Calculated properties

YPd5Al2 in I4/mmm, (100) surface, 4.1 Å film; HSE06 (remark: doubtful); electronic density of states near the Fermi level (within about 0.2 eV) 0.483 states/eV per atom
Ga2RuCa in Pnma, (010) face, 10.2 Å slab; HISS; electronic density of states near the Fermi level (within about 0.2 eV) 0.399 states/eV per atom
RuMo2V3 in P4/mmm; MGGAC; electronic density of states near the Fermi level (within about 0.2 eV) 0.656 states/eV per atom
Co in R-3m, (0001) face, 6.7 Å slab; LDA; electronic density of states near the Fermi level (within about 0.2 eV) 1.390 states/eV per atom; largest on-site spin moment 1.842 Bohr magnetons
SnNbTi2 in Ama2, (110) face, 6.4 Å slab; PBEsol; electronic density of states near the Fermi level (within about 0.2 eV) 1.282 states/eV per atom
Sc6Si2C in Fm-3m, (111) face, 5.0 Å slab; HSE12s; electronic density of states near the Fermi level (within about 0.2 eV) 1.030 states/eV per atom
AlIr2Mg2 in Immm, (100) face, 7.8 Å slab; HSE06; electronic density of states near the Fermi level (within about 0.2 eV) 0.349 states/eV per atom
Fe2CoPtNi2 in P4mm, (110) surface, 5.5 Å film; HSE06; electronic density of states near the Fermi level (within about 0.2 eV) 0.303 states/eV per atom; largest on-site spin moment 3.319 Bohr magnetons
Nb2Ti3C4 in C2/m, (001) face, 19.6 Å slab; r²SCAN+SOC; electronic density of states near the Fermi level (within about 0.2 eV) 0.447 states/eV per atom
AuV8 in I4/mmm, (100) face, 8.9 Å slab; PBEsol; electronic density of states near the Fermi level (within about 0.2 eV) 1.102 states/eV per atom; spin polarization near the Fermi level 3.85 %; largest on-site spin moment 1.145 Bohr magnetons
ScZrTiAl in P4/nmm, (100) surface, 4.2 Å film; MS1; electronic density of states near the Fermi level (within about 0.2 eV) 1.370 states/eV per atom
Al6Cu2AgNi in Cm, (010) face, 4.1 Å slab; optPBE-vdW (remark: doubtful); electronic density of states near the Fermi level (within about 0.2 eV) 0.425 states/eV per atom
Al5Ni in P4/mmm, (110) face, 7.9 Å slab; r²SCAN+rVV10 (remark: doubtful); electronic density of states near the Fermi level (within about 0.2 eV) 0.457 states/eV per atom
Pd3Ca2, thin film exposing the (110) face, about 9 Å thick, with strontium in place of the outermost calcium; PBEsol; electronic density of states near the Fermi level (within about 0.2 eV) 0.454 states/eV per atom
CsCl-type AlY, (110) face, 5.0 Å slab; HSEsol; electronic density of states near the Fermi level (within about 0.2 eV) 0.452 states/eV per atom
Ni5Fe4Mn in P4/m; r²SCAN+rVV10; electronic density of states near the Fermi level (within about 0.2 eV) 0.605 states/eV per atom; spin polarization near the Fermi level -47.37 %; largest on-site spin moment 3.627 Bohr magnetons
Al8Cu in I4/mmm; LDA; electronic density of states near the Fermi level (within about 0.2 eV) 0.323 states/eV per atom
RuCr4, thin film exposing the (100) face, ~10 Å thick ({210} of the parent cubic lattice); PBEsol; electronic density of states near the Fermi level (within about 0.2 eV) 1.066 states/eV per atom
AlNiPdHf in P-3m1, (10-10) face, 10.8 Å slab; r²SCAN+rVV10; electronic density of states near the Fermi level (within about 0.2 eV) 0.559 states/eV per atom
In5S7 in C2/m, (110) face, 10.8 Å slab; r²SCAN+SOC; electronic density of states near the Fermi level (within about 0.2 eV) 0.246 states/eV per atom
TaTi2Ge2 in P4/mbm, (100) face, 6.8 Å slab; r²SCAN; electronic density of states near the Fermi level (within about 0.2 eV) 0.847 states/eV per atom
NbTi, thin film exposing the (110) face, with a thickness of about 10 Å; HSE12s; electronic density of states near the Fermi level (within about 0.2 eV) 1.286 states/eV per atom
SnSeTe in C2/m; rMGGAC; electronic density of states near the Fermi level (within about 0.2 eV) 0.236 states/eV per atom
Ni3Mn in P6_3/mmc, (0001) face, 8.1 Å slab; HSE06; electronic density of states near the Fermi level (within about 0.2 eV) 0.287 states/eV per atom; spin polarization near the Fermi level 3.85 %; largest on-site spin moment 4.182 Bohr magnetons
TaWS3Se in Pm; r²SCAN; electronic density of states near the Fermi level (within about 0.2 eV) 0.352 states/eV per atom
Mo3Ti5 in P4/mmm; PBEsol; electronic density of states near the Fermi level (within about 0.2 eV) 1.591 states/eV per atom
MoVTi2C4 in R3m; r²SCAN-L; electronic density of states near the Fermi level (within about 0.2 eV) 0.466 states/eV per atom
MoCS in Cmc2_1, (010) face, 15.1 Å slab; r²SCAN; electronic density of states near the Fermi level (within about 0.2 eV) 0.463 states/eV per atom
TlHg2WF6 in Immm; PBEsol; electronic density of states near the Fermi level (within about 0.2 eV) 1.542 states/eV per atom
GaSc3O in P6_3/mmc; HSEsol; electronic density of states near the Fermi level (within about 0.2 eV) 0.802 states/eV per atom
Ni3Ta in R-3m, (0001) face, 19.2 Å slab; HSE06; electronic density of states near the Fermi level (within about 0.2 eV) 0.258 states/eV per atom
Pd3Ir in I4/mmm, (100) face, 7.8 Å slab; r²SCAN; electronic density of states near the Fermi level (within about 0.2 eV) 1.425 states/eV per atom